First-principles data

1. rhombohedral BaTaN2 (No. 166): HISS mean density of states in a window of roughly ±0.2 eV centred on EF 0.283 states/eV per atom, average Fermi velocity 7.162 10⁵ m/s